Calculated properties

CoNiTe4 (#12) by r2SCAN meta-GGA (remark: doubtful: it includes the strain energy of another functional's geometry) => formation energy -0.20 eV/atom
BaZnSe2(001) (#62), film 7.6 angstroms in thickness by PET-MAD-S 1.6 (machine-learned potential) => surface energy per unit area 0.60 J m⁻²